Calculated properties

[optB88-vdW//rev-vdW-DF2] MoO2Cl2* + SiCl3* → MoO2Cl* + SiCl4* on Mo3Si(110) (Si termination) (remark: this method puts whole depositions too far uphill): energy change of the surface reaction, each species adsorbed on its own = 1.02 eV
[PBE0-D3(BJ)/SMD//B3LYP-D4 with no outer waters] reaction [Mn(H2O)6]²⁺ + C2H4NO2⁻ ⇌ [Mn(C2H4NO2)(H2O)4]⁺ + 2 H2O in aqueous solution, ligand, in any protonation state: glycinate (remark: the same calculation in ωB97M-V/SMD missed its lab check; the method's mean absolute error on like measurements is 8.8 log units): lg K for complex formation at 25 °C = 11.2
[TASK on r2SCAN+rVV10 geometries] tantalum-doped 2H-WSe2 (P63/mmc) at a doping concentration of 2.0×10²¹ cm⁻³ (12.5% of W sites), layered bulk, neutral dopants in a periodic supercell, undoped r2SCAN+rVV10 lattice parameters, without SOC (remark: not checked against measurements): tantalum character of the conduction band edge = 1.7 %, exchange splitting of the conduction band minimum (minority minus majority spin) = 0.012 eV
[r2SCAN+rVV10//rev-vdW-DF2] atomic iodine adsorbed as a layer on Al-terminated θ-CuAl2(001), surface cell area 1.46 nm² (remark: not checked against measurements; the surface itself rearranges): adsorbate formation energy averaged over the layer, 7.5 nm⁻², with the chemical potential set by I2(g) = -1.50 eV, adsorbate formation energy averaged over the layer, 8.2 nm⁻², with the chemical potential set by I2(g) = -1.42 eV
[CCSD(T)//ωB97X-D3(BJ)] oxidative addition Ru(CO)3(g) + NH3(g) → RuH(NH2)(CO)3(g) (remark: the same calculation in ωB97M-V missed its lab check on transition metals' reaction enthalpies): heat of reaction ΔH at 298 K = -126.0 kJ/mol
[LAK on r2SCAN geometries] amorphous multicomponent oxide with In, Ga and Zn cations in a mole ratio of 1:1:4, O atom (bonded to 2 Ga and 1 Zn; 2.91 Å from the defect) at an O vacancy (charge 0; the missing O was bonded to 1 Ga and 2 Zn; nearest metals Ga at 1.5 Å, Zn at 1.7 Å, Zn at 1.7 Å, Zn at 3.4 Å and Zn at 3.4 Å) (remark: such values missed their lab check; a learned potential made the glass): ¹⁷O QCC (C_Q) = 4.14 MHz
[BEEF-vdW on rescaled rev-vdW-DF2 geometries] substitutional Sn on one Si site 4.4 Å below the Si-terminated C54-TiSi2(111) surface, lattice parameters a < b < c (remark: the same calculation in rev-vdW-DF2 missed its lab check on pure metals; the clean surface is partly reconstructed): substitutional defect formation energy with chemical potentials from solid α-Sn and solid Si = 1.52 eV
[PBE0-D3(BJ)/SMD//B3LYP-D4] aqueous reaction Si(NH2)2F-NHSiH3 + HF2⁻ (Si–N scission, SiN_x cluster model), associative attack at 1 molar etchant, with 3 more water molecules included explicitly (remark: this method missed its lab check): free energy of the pre-reaction complex with respect to the isolated reactants at 25 °C = 19.6 kJ/mol, Gibbs free energy of the first transition state (Si-F bond formation) relative to the separated reactants at 25 °C = 42.4 kJ/mol, ΔG(INT1, adduct) at 25 °C relative to separated reactants = -31.0 kJ/mol, relative free energy of TS2 at 25 °C (Si-F bond formation, separated reactants taken as zero) = 26.0 kJ/mol, second-intermediate free energy referenced to the free reactants (adduct, 25 °C) = -4.7 kJ/mol, Gibbs free energy of TS3 (H transfer) relative to the separated reactants at 25 °C = 7.7 kJ/mol